compound & space group & theory & remark & heat of formation [eV atom⁻¹] \\
\hline
rhombohedral Al$_3$NO$_3$ & R$\bar{3}$m & DFT (LDA) & doubtful: it includes the strain energy of another functional's geometry & -3.00 \\
orthorhombic VW$_2$Si$_6$ & Fmmm & r2SCAN+SOC & - & -0.33 \\
rhombohedral Al$_5$P$_3$Sb$_2$ & R3m & DFT-PBEsol & - & -0.32 \\
hexagonal AcNaSbH & P$\bar{6}$m2 & DFT-HSE06 & - & -0.78 \\
CsCuC2 & P4/mmm & DFT-HSE06 & - & 0.23 \\
η-Ti$_3$N$_2$ & - & DFT-PBEsol & - & -1.29 \\
SrPd7 & Fm-3m & DFT-HSE06 & - & -0.25 \\
tetragonal CuLiFrPo$_2$ & I$\bar{4}$m2 & DFT-HSE06 & - & -0.58 \\